Computed values

Pb2GeSi5 (Cm), -1% uniaxial strain along [010]; PBE; DOS within ~0.2 eV of E$_{F}$ 0.089 states/eV per atom
HfW2TiSi4 (Pm), -1% biaxial strain in the (001) plane; PBE; DOS within ~0.2 eV of E$_{F}$ 0.380 states/eV per atom
anti-NiAs-type NbN; PBE; DOS within ~0.2 eV of E$_{F}$ 0.317 states/eV per atom; total energy with respect to the I41md structure 124.9 meV atom⁻¹
tetragonal Cu$_{2}$TlTe$_{2}$ (No. 139), +1% biaxial strain in the (001) plane, other dimensions held; LDA; DOS within ~0.2 eV of E$_{F}$ 0.359 states/eV per atom